Calculations on Ge2Ga2Te5 [P-3m1] with r2SCAN+rVV10 yield a density of states within about 0.2 eV of the Fermi energy of 0.339 states/eV per atom.

In the lab, unstrained ZnS (4H, P63mc) shows a band gap of 3.85 eV. With HSE03, we obtain for 4H-ZnS [P63mc, no. 186] (+0.8% biaxial strain parallel to (0001)) a calculated band gap of 3.23 eV.

With r2SCAN meta-GGA, we obtain for ZnSiN2 [P-6m2, no. 187] a density of states within about 0.2 eV of the Fermi energy of 0.255 states/eV per atom and an average Fermi velocity of 5.135 10⁵ m/s.

Calculations on TlBiI4 [Cmmm, no. 65] with r2SCAN meta-GGA yield a calculated smallest valence-to-conduction band gap at the same k-point of 1.236 eV.